{"formula": "Ni2CuAl2", "sg": "R3m", "case": "(11-20) surface, 6.7 Å film", "xc": "LDA", "density of states within about 0.2 eV of the Fermi level [states/eV per atom]": 0.655}
{"formula": "Rh5Sn", "sg": "C2/m", "case": "(010) face, 3.9 Å thick layer", "xc": "r2SCAN", "density of states within about 0.2 eV of the Fermi level [states/eV per atom]": 1.879}
{"formula": "Ba2YS3", "case": "(10-10) film, about 14 Å thick (on the ordered crystal's own axes), with Pb for the outermost Ba", "xc": "HSE12s+SOC", "density of states within about 0.2 eV of the Fermi level [states/eV per atom]": 0.330}
{"formula": "CaYS2", "sg": "P4/mmm", "xc": "HSE06", "density of states within about 0.2 eV of the Fermi level [states/eV per atom]": 0.221, "mean Fermi velocity [10⁵ m/s]": 10.29}
{"formula": "RuIr4", "sg": "I4/m", "case": "(100) face, 12.1 Å thick layer", "xc": "MGGAC", "density of states within about 0.2 eV of the Fermi level [states/eV per atom]": 1.060}
{"formula": "Co5PdNi6", "sg": "Cmmm", "case": "(010) face, 15.7 Å thick layer", "xc": "r2SCAN", "density of states within about 0.2 eV of the Fermi level [states/eV per atom]": 0.878, "largest spin moment on one atom [μB]": 2.157}
{"formula": "PdAuSnBi", "sg": "P3m1", "case": "(11-20) face, 8.6 Å thick layer", "xc": "PBEsol", "density of states within about 0.2 eV of the Fermi level [states/eV per atom]": 0.499}
{"formula": "Ti8Ta", "sg": "I4/mmm", "case": "(110) face, 12.2 Å thick layer", "xc": "HSE06", "density of states within about 0.2 eV of the Fermi level [states/eV per atom]": 1.475}